{"formula": "SrCa2Mg6Sb6", "sg": "P-31m, #162", "xc": "DFT (r2SCAN)", "hole conductivity effective mass (directional harmonic mean) [m0]": 0.268, "largest normal-mode wavenumber at the simulation cell's Brillouin-zone center [cm⁻¹]": 258.8, "energy of mixing ΔE_mix (reference states: CaMg2Sb2 and SrMg2Sb2, both in space group P-3m1) [meV/atom]": 3.829}